{"compound": "D019 Mg₃Y", "system": "Mn(Mg), 1 in 18", "method": "PET-OMat-S (machine-learned potential)", "ΔE_sub [eV]": 0.9}
{"compound": "MnCo₂CuN", "space_group": "P2/m", "system": "Ni(Cu), 1 in 6", "method": "HSE", "ΔE_sub [eV]": -0.3}
{"compound": "In₃Ga₂P₅", "space_group": "C2", "system": "As(P) (site 1 of 3), 1 in 15", "method": "HSE", "ΔE_sub [eV]": 0.0}
{"compound": "La₂GeI₂", "space_group": "R3̄m", "system": "P(Ge), 1 in 7", "method": "HSE06+D3(BJ)", "remark": "doubtful: it includes the strain energy of another functional's geometry", "ΔE_sub [eV]": -1.9}
{"compound": "V2TiMoO8", "space_group": "Cmm2", "system": "F substituting for O (site 3 of 4), 1 in 16", "method": "r²SCAN", "ΔE_sub [eV]": -1.0}
{"compound": "WMo₉Ge₆", "space_group": "C2", "system": "vanadium on the molybdenum site (6-fold site), 1 in 18", "method": "WC", "remark": "doubtful: it includes the strain energy of another functional's geometry", "ΔE_sub [eV]": -0.8}
{"compound": "FeAl₂", "space_group": "P4/mmm", "system": "Cu(Fe), 1 in 8", "method": "MACE-MPA-0 (machine-learned potential)", "ΔE_sub [eV]": 0.6}
{"compound": "lead(II) sulfide", "space_group": "P2₁/m", "system": "Au(Pb) (6-fold site), 1 in 16", "method": "r²SCAN", "ΔE_sub [eV]": 2.1}